First-principles data

At the MACE-MPA-0 (machine-learned potential) level, Pb substituting for Al (next to 1 Al and 3 Se) in Al2SeS (R3m) (1 in 14) (remark: doubtful: it includes the strain energy of another functional's geometry) shows a substitution energy of 1.35 eV.

According to SevenNet-0 (machine-learned potential), an yttrium atom occupying a hafnium lattice site (site 2 of 2) in ordered Hf0.75Zr0.25O2 (Pmm2) (1 of 6 replaced) has a substitution energy of 2.07 eV.